{"formula": "CrB-type nickel monoboride(111)", "xc": "RPBE", "adsorption energy of S by RPBE [eV]": -1.02}